First-principles data

crystal; symmetry; method; remark; energy of mixing ΔE_mix (reference states: HfO₂ and TiO₂, both in space group P42/nmc) [meV/atom]
Hf₃TiO₈; #121; AM05; doubtful: it includes the strain energy of another functional's geometry; -27.75
HfTi₃O₈; #121; rev-vdW-DF2+U; doubtful: it includes the strain energy of another functional's geometry; -9.665